DFT results

Q: What does HSE06 give for Al₂Ga₃InSb₆ in P3m1?
A: The calculated lowest direct band-gap energy E_dir is 0.543 eV.

Task: estimate the MACE-MPA-0 (machine-learned potential) result for AgCsS in P4/nmm.
Answer: G_Hill 10.15 GPa, polycrystalline Young's modulus (Hill) 26.08 GPa, elastic stiffness coefficient c11 39.18 GPa, elastic stiffness coefficient c12 11.16 GPa, elastic stiffness coefficient c13 14.42 GPa and elastic stiffness coefficient c33 25.70 GPa

Q: What does PBEsol give for In3Al2P2As3 in Imm2?
A: The E_f is -0.29 eV/atom.

Task: estimate the r2SCAN+D3(BJ) result for TeAsCl in P6₃mc (-2.4% uniaxial strain along [1-100]).
Answer: lowest zone-centre optic mode frequency (negative when imaginary) 24.12 cm^-1

Q: What does MACE-MPA-0 (machine-learned potential) give for Pd₂P₄S₅O₇ in P1?
A: The θ_D from the mean sound velocity is 311.5 K.

Q: What does RS-DDH give for AuK₂Cs₃Sb₂ in R3̄m (+1.2% biaxial strain in the (0001) plane)?
A: The calculated lowest direct band-gap energy E_dir is 2.130 eV.

Q: What does r²SCAN give for c-Zr3N4 in I-43d (+1% biaxial strain in the (110) plane, other dimensions held)?
A: The calculated E_g is 1.02 eV.
In the lab, unstrained Zr3N4 (cubic (c-Zr3N4), I-43d) shows a band gap of 1.6 eV.

Q: What does r²SCAN give for K2SeI4 in I4/mmm?
A: The low-frequency dielectric constant is 8.1.

Q: What does r2SCAN+D3(BJ) give for CrVO4-type indium phosphate (remark: doubtful: it relaxed to a cell whose proportions differ from the given one's by over 8%)?
A: The E_f is -2.23 eV/atom.

Task: estimate the HSE06 result for NiIr₂Ba in R3m.
Answer: E_f -0.09 eV/atom

Q: What does LDA give for ZrAgScS₄ in Imma (remark: doubtful: it includes the strain energy of another functional's geometry)?
A: The E_f is -1.51 eV/atom.

Task: estimate the rVV10 result for Sn₂ZrS₅Se in Cm (remark: doubtful: the gap is so narrow that the bands may be inverted).
Answer: hole eff. mass (directional harmonic avg.) 0.524 mₑ